DFT results

Calculations on ordered SnS₀.₂₅Se₀.₂₅Te₀.₅ [R3m] (+3.6% biaxial strain in the (11-20) plane) with PBEsol yield a mean in-plane stress, positive in tension of 2.265 GPa.
Calculations on Sn3Si4C3 [R3m] (+1% biaxial strain in the (0001) plane) with HISS yield a mean in-plane stress, positive in tension of 2.219 GPa.
Calculations on GeTiO₄ [Cc] (-2% biaxial strain in the (100) plane) with rigid-ion Morse (force field) (remark: doubtful) yield a mean in-plane stress, positive in tension of -0.543 GPa.
Calculations on Sr₂AlO₃H [I4mm] (-3% biaxial strain in the (110) plane) with PBEsol yield a mean in-plane stress, positive in tension of -8.618 GPa.
Calculations on orthorhombic SnS [Pnma] (-1.5% biaxial strain in the (001) plane) with SCAN+rVV10 yield a mean in-plane stress, positive in tension of -0.512 GPa.
With r²SCAN, we obtain for InGa₅Bi₆ [P3m1] (-2% biaxial strain in the (0001) plane) a mean in-plane stress, positive in tension of -1.709 GPa.
Calculations on IrSnTe [P2₁/c] (-1.5% biaxial strain in the (001) plane) with PBEsol yield a mean in-plane stress, positive in tension of -4.178 GPa.
With r²SCAN, we obtain for Ba₃Lu₄O₉ [R32] (-2% biaxial strain in the (0001) plane) a mean in-plane stress, positive in tension of -5.617 GPa.